First-principles data

RbHoCdSe₃ (space group Cmcm, #63) | r2SCAN+rVV10 | E_form: -1.58 eV atom⁻¹
Ti₄MoTe₄ (space group I4/m, #87) | DFT (PBEsol) | E_form: -0.69 eV atom⁻¹
LuWO4 (space group P2/c) | r2SCANh | E_form: -2.92 eV atom⁻¹
YCrOSe₂ (space group C2/m, #12) | r2SCAN meta-GGA | E_form: -2.09 eV atom⁻¹